Simulation summary

CsK2Sb [Fm-3m], compare: elements / GGA-PBE / V$_{atom}$ (PBE) 41.91 Å^3/atom / energy of formation calculated with the PBE functional -0.400 eV per atom
MnPtO$_{3}$ [R3c] / r²SCAN / formation energy -1.13 eV per atom
Ca$_{3}$O(CN$_{2}$)$_{2}$ [P-3m1] / HSE / theoretical energy gap 5.02 eV
ZnPdO$_{3}$ [R-3] / vdW-DF-cx / atomic volume 10.6 Å^3/atom
LuMnRu$_{2}$ [Fm-3m] / r²SCAN / maximum local moment m$_{max}$ 3.68 μ_B / net magnetization 0.00 T / absolute spin polarisation at the Fermi level 0.0 % / energy by which FM order is favored over the best competing order -96.8 meV per magnetic atom
SnGeSi$_{2}$S$_{8}$ [P-4] / r²SCAN+rVV10 / formation energy -0.58 eV per atom
Sr$_{4}$TiRu$_{3}$O$_{12}$ [P2$_{1}$/c] / r²SCAN / D$_{calc}$ 6.15 g/cm^3 / E$_{hull}$ (compound itself excluded from the hull) -4 meV/atom / E$_{coh}$ 5.65 eV per atom / density of states at the Fermi level 0.06 per eV per atom
Tl$_{2}$CuFeF$_{6}$ [Fm-3m] / r²SCAN+rVV10 / net magnetization 0.50 μB per atom